formula, system, method, Mo-C distance (reacting bond in the first reactant) [Å], Mo-C Mayer bond order (reacting bond in the first reactant), Hirshfeld charge on the Mo in the first reactant [e], Si-F distance (reacting bond in the second reactant) [Å], Si-F Mayer bond order (reacting bond in the second reactant), Hirshfeld charge on the Si at the reaction site in the second reactant [e]
gas-phase reaction MoH2Cp2 + SiF(OSiH3)3 → MoH2CpF + Si(OSiH3)3(cyclo[CHCHCHCHCH]), second reactant: a molecular model of a fluoride; surface modeled: silica, ωB97X-D3(BJ), 2.22, 2.41, 0.35, 1.58, 1.22, 0.63